At the r²SCAN with HSE06 band edges level, interstitial Be in chalcopyrite BeSiAs2 (space group I-42d) (in the growth that favours it most) shows a formation energy with Fermi level in mid gap of 2.79 eV.